First-principles data

- clean C54-TiSi₂(001) with adsorbed SO₂, intact molecule, surface coverage 0.64 nm^-2: r2SCAN+rVV10 (remark: the thin slab distorts; the surface is metastable, as it has a lower form; at best metastable, as a reacted form is lower in r2SCAN+rVV10) E_def(surface) 0.21 eV, adsorbate distortion energy 1.40 eV, interaction term of the adsorption energy, with adsorbate and surface in their deformed geometries -5.06 eV, E_c^nl contribution to E_ads -0.27 eV, adsorption-induced change in zero-point energy 0.03 eV, largest harmonic wavenumber of the adsorbed species 882 1/cm
- bis(hexafluoroacetylacetonato)copper adsorbed on α-cristobalite SiO2(101) with 4.9 single silanols per nm², intact molecule, surface coverage 0.61 nm^-2: r2SCAN+rVV10 E_def(surface) 0.19 eV, adsorbate distortion energy 0.12 eV, interaction term of the adsorption energy, with adsorbate and surface in their deformed geometries -1.55 eV, E_c^nl contribution to E_ads -0.76 eV
- atomic H adsorbed on a free monolayer of WS2, coverage 0.72 per nm²: r2SCAN+rVV10 E_def(surface) 0.31 eV, interaction term of the adsorption energy, with adsorbate and surface in their deformed geometries -0.77 eV, E_c^nl contribution to E_ads -0.03 eV, adsorption-induced change in zero-point energy 0.20 eV, largest harmonic wavenumber of the adsorbed species 1898 1/cm
- ZrCl4 adsorbed on bare rutile SnO2(110), coverage 0.78 per nm², intact: r2SCAN+rVV10 (remark: partly dissociated, with a bond stretched by over 18%; at best metastable, as a reacted form is lower in r2SCAN+rVV10) E_def(surface) 1.92 eV, adsorbate distortion energy 3.68 eV, interaction term of the adsorption energy, with adsorbate and surface in their deformed geometries -8.94 eV, E_c^nl contribution to E_ads -0.64 eV, adsorption-induced change in zero-point energy 0.04 eV, largest harmonic wavenumber of the adsorbed species 392 1/cm
- RuCp2 adsorbed on a free monolayer of WSe2, intact molecule, surface coverage 0.66 nm^-2: r2SCAN+rVV10 E_def(surface) 0.00 eV, adsorbate distortion energy 0.00 eV, interaction term of the adsorption energy, with adsorbate and surface in their deformed geometries -0.47 eV, E_c^nl contribution to E_ads -0.39 eV
- adsorption structure of HfCl₄ on bare, non-hydroxylated β-Si₃N₄(10-10), intact molecule, surface coverage 0.76 nm^-2: r2SCAN+rVV10 (remark: partly dissociated, with a bond stretched by over 18%; at best metastable, as a reacted form is lower in r2SCAN+rVV10) E_def(surface) 2.29 eV, adsorbate distortion energy 4.18 eV, interaction term of the adsorption energy, with adsorbate and surface in their deformed geometries -8.41 eV, E_c^nl contribution to E_ads -0.55 eV, adsorption-induced change in zero-point energy 0.04 eV, largest harmonic wavenumber of the adsorbed species 494 1/cm
- tBuCOOH adsorbed on Mo(110), with half a layer of O in threefold hollows (2×1), intact molecule, surface coverage 0.89 nm^-2: r2SCAN+rVV10 E_def(surface) 0.15 eV, adsorbate distortion energy 0.35 eV, interaction term of the adsorption energy, with adsorbate and surface in their deformed geometries -2.13 eV, E_c^nl contribution to E_ads -0.51 eV
- EtOH adsorbed on AlN(0001), with NH2 on three in four of the top Al atoms and NH3 on the rest, intact molecule, surface coverage 1.00 nm^-2: r2SCAN+rVV10 (remark: the slab has an unscreened polarization field) E_def(surface) 0.06 eV, adsorbate distortion energy 0.01 eV, interaction term of the adsorption energy, with adsorbate and surface in their deformed geometries -0.55 eV, E_c^nl contribution to E_ads -0.18 eV
- acetylacetone (enol) adsorbed on Si(110), with one H on each top Si atom, intact molecule, surface coverage 0.80 nm^-2: r2SCAN+rVV10 (remark: at best metastable, as a reacted form is lower in r2SCAN+rVV10) E_def(surface) 0.01 eV, adsorbate distortion energy 0.00 eV, interaction term of the adsorption energy, with adsorbate and surface in their deformed geometries -0.40 eV, E_c^nl contribution to E_ads -0.27 eV
- Ti(NMe2)4 adsorbed on bare NiAl(110), intact molecule, surface coverage 1.08 nm^-2: r2SCAN+rVV10 E_def(surface) 0.49 eV, adsorbate distortion energy 2.86 eV, interaction term of the adsorption energy, with adsorbate and surface in their deformed geometries -5.02 eV, E_c^nl contribution to E_ads -1.03 eV
- C₂H₆ adsorbed on Ru(0001)-(2×2)-O with 0.25 ML O in hcp hollows, intact molecule, surface coverage 0.99 nm^-2: r2SCAN+rVV10 E_def(surface) 0.02 eV, adsorbate distortion energy 0.05 eV, interaction term of the adsorption energy, with adsorbate and surface in their deformed geometries -0.60 eV, E_c^nl contribution to E_ads -0.27 eV
- HCl adsorbed on Ge(110), with one H on each top Ge atom, coverage 0.74 per nm², intact: r2SCAN+rVV10 E_def(surface) 0.01 eV, adsorbate distortion energy 0.00 eV, interaction term of the adsorption energy, with adsorbate and surface in their deformed geometries -0.16 eV, E_c^nl contribution to E_ads -0.08 eV, adsorption-induced change in zero-point energy 0.03 eV, largest harmonic wavenumber of the adsorbed species 2782 1/cm
- DMA on clean Ir(111), intact molecule, surface coverage 0.98 nm^-2: r2SCAN+rVV10 E_def(surface) 0.10 eV, adsorbate distortion energy 0.05 eV, interaction term of the adsorption energy, with adsorbate and surface in their deformed geometries -1.88 eV, E_c^nl contribution to E_ads -0.43 eV
- SiH2(NEt2)2 adsorbed on hydroxylated hexagonal La2O3(0001), with 10.0 OH per nm², intact molecule, surface coverage 0.83 nm^-2: r2SCAN+rVV10 (remark: one of several forms of this termination; the surface is metastable, as it has a lower form; a bond of the surface opens) E_def(surface) 1.17 eV, adsorbate distortion energy 1.91 eV, interaction term of the adsorption energy, with adsorbate and surface in their deformed geometries -4.50 eV, E_c^nl contribution to E_ads -0.78 eV
- SiMe3(NMe2) adsorbed on hydroxylated wurtzite ZnO(10-10), with 3.0 terminal OH, 3.0 bridging OH and 3.0 H2O per nm², coverage 0.75 per nm², intact: r2SCAN+rVV10 E_def(surface) 0.06 eV, adsorbate distortion energy 0.02 eV, interaction term of the adsorption energy, with adsorbate and surface in their deformed geometries -0.85 eV, E_c^nl contribution to E_ads -0.40 eV
- TiBr4 adsorbed on hydroxylated monoclinic ZrO2(-111), with 4.5 bridging OH per nm², coverage 0.75 per nm², intact: r2SCAN+rVV10 (remark: a bond of the surface opens) E_def(surface) 2.11 eV, adsorbate distortion energy 2.31 eV, interaction term of the adsorption energy, with adsorbate and surface in their deformed geometries -7.20 eV, E_c^nl contribution to E_ads -0.64 eV, adsorption-induced change in zero-point energy 0.02 eV, largest harmonic wavenumber of the adsorbed species 363 1/cm
- VCl4 adsorbed on bare Cu(111), coverage 1.14 per nm², intact: r2SCAN+rVV10 E_def(surface) 0.18 eV, adsorbate distortion energy 3.43 eV, interaction term of the adsorption energy, with adsorbate and surface in their deformed geometries -6.12 eV, E_c^nl contribution to E_ads -0.72 eV, adsorption-induced change in zero-point energy -0.01 eV, largest harmonic wavenumber of the adsorbed species 304 1/cm
- ZrCl4 adsorbed on bare Si0.5Ge0.5(100), with buckled dimers (p(2×2)), coverage 0.82 per nm², intact: r2SCAN+rVV10 (remark: one random arrangement of the alloy) E_def(surface) 0.52 eV, adsorbate distortion energy 1.68 eV, interaction term of the adsorption energy, with adsorbate and surface in their deformed geometries -3.81 eV, E_c^nl contribution to E_ads -0.42 eV, adsorption-induced change in zero-point energy 0.02 eV, largest harmonic wavenumber of the adsorbed species 384 1/cm
- HCHO(ads) on clean W(110), intact molecule, surface coverage 0.88 nm^-2: r2SCAN+rVV10 E_def(surface) 0.18 eV, adsorbate distortion energy 2.84 eV, interaction term of the adsorption energy, with adsorbate and surface in their deformed geometries -5.85 eV, E_c^nl contribution to E_ads -0.27 eV, adsorption-induced change in zero-point energy 0.04 eV, largest harmonic wavenumber of the adsorbed species 3038 1/cm
- NH2 adsorbed on amorphous InGaZnO4 with 6.9 OH per nm², coverage 0.86 per nm², intact: r2SCAN+rVV10 (remark: one small patch, and a learned potential made the glass; the surface is metastable, as it has a lower form; a bond of the surface opens) E_def(surface) 0.85 eV, adsorbate distortion energy 0.05 eV, interaction term of the adsorption energy, with adsorbate and surface in their deformed geometries -1.89 eV, E_c^nl contribution to E_ads -0.11 eV, adsorption-induced change in zero-point energy 0.14 eV, largest harmonic wavenumber of the adsorbed species 3513 1/cm
- clean GaP(110) with adsorbed SiH₄, intact molecule, surface coverage 0.80 nm^-2: r2SCAN+rVV10 E_def(surface) 0.03 eV, adsorbate distortion energy 0.02 eV, interaction term of the adsorption energy, with adsorbate and surface in their deformed geometries -0.44 eV, E_c^nl contribution to E_ads -0.16 eV, adsorption-induced change in zero-point energy 0.04 eV, largest harmonic wavenumber of the adsorbed species 2267 1/cm
- CH4 adsorbed on bare Co(0001), coverage 1.19 per nm², intact: r2SCAN+rVV10 E_def(surface) 0.00 eV, adsorbate distortion energy 0.00 eV, interaction term of the adsorption energy, with adsorbate and surface in their deformed geometries -0.16 eV, E_c^nl contribution to E_ads -0.12 eV, adsorption-induced change in zero-point energy 0.01 eV, largest harmonic wavenumber of the adsorbed species 3134 1/cm
- NO adsorbed on hydroxylated monoclinic HfO2(-111), with 2.3 terminal OH and 2.3 bridging OH per nm², coverage 0.76 per nm², intact: r2SCAN+rVV10 E_def(surface) 0.04 eV, adsorbate distortion energy 0.00 eV, interaction term of the adsorption energy, with adsorbate and surface in their deformed geometries -0.62 eV, E_c^nl contribution to E_ads -0.15 eV, adsorption-induced change in zero-point energy 0.04 eV, largest harmonic wavenumber of the adsorbed species 1948 1/cm
- Ta(NMe2)5 adsorbed on bare cubic TaN(100), distorted, intact molecule, surface coverage 0.65 nm^-2: r2SCAN+rVV10 (remark: partly dissociated, with a bond stretched by over 18%; the thin slab distorts; the surface is metastable, as it has a lower form) E_def(surface) 0.89 eV, adsorbate distortion energy 3.83 eV, interaction term of the adsorption energy, with adsorbate and surface in their deformed geometries -7.66 eV, E_c^nl contribution to E_ads -1.44 eV
- H2S adsorbed on GaAs(100)-(2×2), ending in As-S pairs, intact molecule, surface coverage 0.78 nm^-2: r2SCAN+rVV10 E_def(surface) 0.00 eV, adsorbate distortion energy 0.00 eV, interaction term of the adsorption energy, with adsorbate and surface in their deformed geometries -0.38 eV, E_c^nl contribution to E_ads -0.15 eV, adsorption-induced change in zero-point energy 0.04 eV, largest harmonic wavenumber of the adsorbed species 2675 1/cm
- CH2F2 adsorbed on hydroxylated α-Al2O3(0001), with 15.3 bridging OH per nm², coverage 0.73 per nm², intact: r2SCAN+rVV10 E_def(surface) 0.05 eV, adsorbate distortion energy 0.01 eV, interaction term of the adsorption energy, with adsorbate and surface in their deformed geometries -0.44 eV, E_c^nl contribution to E_ads -0.15 eV, adsorption-induced change in zero-point energy 0.03 eV, largest harmonic wavenumber of the adsorbed species 3141 1/cm
- RuCp2 adsorbed on diamond(100)-(2×1), with one H on each dimer atom, intact molecule, surface coverage 0.99 nm^-2: r2SCAN+rVV10 E_def(surface) 0.00 eV, adsorbate distortion energy 0.00 eV, interaction term of the adsorption energy, with adsorbate and surface in their deformed geometries -0.46 eV, E_c^nl contribution to E_ads -0.40 eV
- (benzene)(1,3-cyclohexadiene)ruthenium adsorbed on 4H-SiC(0001), with one OH on each top Si atom, intact molecule, surface coverage 1.02 nm^-2: r2SCAN+rVV10 (remark: an idealized termination) E_def(surface) 0.02 eV, adsorbate distortion energy 0.01 eV, interaction term of the adsorption energy, with adsorbate and surface in their deformed geometries -0.60 eV, E_c^nl contribution to E_ads -0.46 eV
- adsorption system of NH₂ on hydroxylated TiO₂(001) (anatase), 4.7 terminal OH nm^-2, intact molecule, surface coverage 0.78 nm^-2: r2SCAN+rVV10 (remark: the real surface's reconstruction is left out) E_def(surface) 0.37 eV, adsorbate distortion energy 0.04 eV, interaction term of the adsorption energy, with adsorbate and surface in their deformed geometries -1.10 eV, E_c^nl contribution to E_ads -0.14 eV, adsorption-induced change in zero-point energy 0.12 eV, largest harmonic wavenumber of the adsorbed species 3530 1/cm
- tBuCOOH adsorbed on bare monoclinic WO3(001), intact molecule, surface coverage 0.92 nm^-2: r2SCAN+rVV10 E_def(surface) 0.38 eV, adsorbate distortion energy 0.16 eV, interaction term of the adsorption energy, with adsorbate and surface in their deformed geometries -2.11 eV, E_c^nl contribution to E_ads -0.47 eV
- Si(OEt)4 adsorbed on bare β-Ga2O3(010), intact molecule, surface coverage 0.73 nm^-2: r2SCAN+rVV10 (remark: the surface is metastable, as it has a lower form; a bond of the surface opens) E_def(surface) 2.49 eV, adsorbate distortion energy 5.73 eV, interaction term of the adsorption energy, with adsorbate and surface in their deformed geometries -11.88 eV, E_c^nl contribution to E_ads -0.88 eV
- ZnEt2 adsorbed on a free monolayer of h-BN, intact molecule, surface coverage 0.74 nm^-2: r2SCAN+rVV10 E_def(surface) 0.00 eV, adsorbate distortion energy 0.01 eV, interaction term of the adsorption energy, with adsorbate and surface in their deformed geometries -0.49 eV, E_c^nl contribution to E_ads -0.30 eV